First-principles data

- film of orthorhombic ruthenium diphosphide (010) on orthorhombic magnesium dititanate (001): r²SCAN+rVV10 with HSE06 band edges valence offset (film less substrate) 1.58 eV, conduction offset (film less substrate) -1.83 eV
- rock salt hafnium(IV) carbide (Fm-3m): r2SCAN meta-GGA net magnetic moment 0.00 μB/atom
- film of tetragonal AlGaAs2(001) [zincblende (100)] on orthorhombic InGaN2(100) [wurtzite (11-20)]: r²SCAN+rVV10 with HSE06 band edges valence offset (film less substrate) 0.469 eV, conduction offset (film less substrate) 0.625 eV
- Cr(110) on N-ended TaN(0001) (tungsten carbide structure): r²SCAN+rVV10 work of separation 5.60 J/m², work of adhesion (at most twice the metal's surface energy) 5.60 J/m², contact angle 38.1 degrees, spacing 1.34 Å
- cubic lanthanum aluminate (110) covered by orthorhombic lithium triborate (100): r²SCAN+rVV10 work of separation 1.53 J/m², shortest distance across 1.44 Å, interface dipole 0.146 eV
- cubic gallium arsenide (100) covered by cubic calcium selenide (100), lattice match 2: r²SCAN+rVV10 work of separation 0.754 J/m², shortest distance across 2.75 Å, interface dipole -1.15 eV
- cubic YAG(100) covered by cubic sodium bromide (110), lattice match 3: r²SCAN+rVV10 work of separation 0.869 J/m², shortest distance across 2.17 Å, interface dipole 0.0710 eV
- Ta2BiY2LaO12 (P2/c): r2SCAN meta-GGA Young's modulus 164 GPa
- hexagonal cadmium sulfide (0001)A covered by fcc platinum(111): r²SCAN+rVV10 with HSE06 band edges (remark: this method failed a lab check: a barrier's change between two metals on one substrate) electron barrier 1.25 eV, hole barrier 0.942 eV; vs experimental value: Pt on CdS: Schottky barrier for electrons 1.1 eV (300 K, n-type; average where reported values spread)
- triclinic HZO(001) [baddeleyite (001)] covered by monoclinic yttrium niobate (010): r²SCAN+rVV10 work of separation 2.75 J/m², shortest distance across 2.23 Å, interface dipole -0.282 eV
- In0.5Ga0.5As/aluminum arsenide interface, coherently strained to (001)-oriented AlAs: HSE06 + spin-orbit coupling electron barrier from the first layer into the second 0.483 eV, hole barrier from the first layer into the second 0.743 eV, theoretical first layer's gap 0.767 eV, theoretical second layer's gap 1.99 eV
- Hf2CdCaO6 (P2_1/m): r2SCAN meta-GGA formation energy -3.21 eV/atom
- cubic copper(I) iodide (110) covered by cubic PdCu3(110): r²SCAN+rVV10 (remark: this method failed a lab check: work of separation) work of separation 1.42 J/m²
- P63/mmc BN(0001) on F-43m ZnSe(110): r²SCAN+rVV10 with HSE06 band edges valence offset (film less substrate) -0.870 eV, conduction offset (film less substrate) 2.31 eV
- anti-ThCr2Si2-type Gd2BiO2(001) covered by hexagonal zirconium(0001): r²SCAN+rVV10 work of separation 3.07 J/m², shortest distance across 2.87 Å, contact potential -0.316 eV
- rhombohedral aluminum fluoride (10-14) covered by cubic indium phosphide (110): r²SCAN+rVV10 work of separation 0.742 J/m², shortest distance across 2.20 Å, interface dipole -2.08 eV